First-principles data

Crystal  Symmetry  Method  ΔEf [eV/atom]
ordered Sb₂Se₀.₅Te₂.₅  Imm2  SevenNet-l3i5 (machine-learned potential)  -0.03
ordered Si₀.₅Sn₀.₅  P3m1  PET-OMat-S (machine-learned potential)  0.15
Mg₂GeSe₄  Fd3̄m  DFT-HSE06  -0.84
Lu₅Se₄P  I4/mmm  SOGGA11  -1.81